Calculated properties

ThP2S6 (P42/m) by PBEsol -> formation enthalpy -0.88 eV/atom
Al2Cu8PtCo3 (Pm) by PBEsol -> formation enthalpy -0.02 eV/atom
NiPtFe (C2) by r2SCAN -> formation enthalpy -0.22 eV/atom
SbAlTe3 (P2_1/m) by LDA (remark: doubtful: it includes the strain energy of another functional's geometry) -> formation enthalpy -0.11 eV/atom
MoHf4Ge3 (I4/mcm) by OFR2 (remark: doubtful: it includes the strain energy of another functional's geometry) -> formation enthalpy -0.62 eV/atom
AlCuNb (I4mm) by PET-OMat-S (machine-learned potential) -> formation enthalpy -0.24 eV/atom
Sr2Pd3CuZn4 (P-4m2) by optB88-vdW (remark: doubtful: it includes the strain energy of another functional's geometry) -> formation enthalpy -0.51 eV/atom
Ag4Y4Se3STe4 (Cm) by PBEsol -> formation enthalpy -1.08 eV/atom
Pb3Ir4Ge (Pmm2) by PBEsol -> formation enthalpy 0.17 eV/atom
Ga3InP2As2 (Cm) by r2SCAN -> formation enthalpy -0.42 eV/atom
CdIn4As4Se (R3m) by SOGGA -> formation enthalpy -0.21 eV/atom
HgZn3Se2Te2 (Amm2) by MACE-MPA-0 (machine-learned potential) -> formation enthalpy -0.47 eV/atom
hexagonal trisodium phosphide (P6_3/mmc) by LDA -> formation enthalpy -0.38 eV/atom [measured: formation enthalpy = -32 kcal/mol (Na3As type)]
Zr4Hf2CO2 (C2/m) by r2SCAN -> formation enthalpy -1.52 eV/atom
SnHf8 (I4/mmm) by PET-OMat-S (machine-learned potential) -> formation enthalpy -0.11 eV/atom
Mo2W4C3 (Cm) by r2SCAN -> formation enthalpy -0.08 eV/atom